Simulation summary

hexagonal La2O3 (P-3m1), Mg on La's site; HSE06 hybrid DFT (remark: this charge state isn't settled); distance from the Mg atom to its nearest neighbour, O (charge +3) 1.94 Å; displacement of the Mg atom from the lattice site (charge +3) 0.80 Å